DFT results

compound  case  method  remark  shortest C-O bond length between adsorbate and surface [Å]
(2,4-dimethylpentadienyl)(ethylcyclopentadienyl)ruthenium adsorbed on bare RuO2(110)  coverage 0.85 per nm², intact  vdW-DF2  partly dissociated, with a bond stretched by over 18%  1.44